Calculated properties

| Compound | System | Method | Remark | Common logarithm of the forward reaction rate coefficient (per second, from the adsorbed state) at 250 °C |
|---|---|---|---|---|
| SiOCH model surface of methylated a-SiO$_2$ (2.8 Si-CH$_3$/nm², 1.4 OH/nm²) | reaction O-H* + Ru(chd)(CO)3 → O-Ru(CO)3(chd·H)* (Ru(chd)(CO)3 = tricarbonyl(1,3-cyclohexadiene)ruthenium) at a full inhibitor layer of butylphosphonic acid (bound by BuPO3H2 + OH* → PC4H10O3* + H2O; 0.7 per nm²), 1.45 nm² periodic slab, gas held at 10 Pa | transition-state theory on ωB97M-V//r2SCAN+rVV10 | not checked against measurements; a higher saddle may lie on the way; an unconfirmed saddle; one patch of a glass that a learned potential made; the slab may have a lower form; with estimated vibrations | -20.3 |
| clean W(110) | reaction [CH2O]* + Hf(MeCp)2Me(OMe) → Me* + [CH2O]Hf(MeCp)2(OMe)* (Hf(MeCp)2Me(OMe) = methoxo(methyl)bis(methylcyclopentadienyl)hafnium) at a full inhibitor layer of trimethoxy(propyl)silane (bound by Si(nPr)(OMe)3 → SiC5H13O2* + CH2O* + ½ H2; 2.0 per nm²), 1.48 nm² periodic slab, gas held at 10 Pa | transition-state theory on rev-vdW-DF2//r2SCAN+rVV10 | not checked against measurements; from a constrained structure, not a true saddle; with estimated vibrations | -8.3 |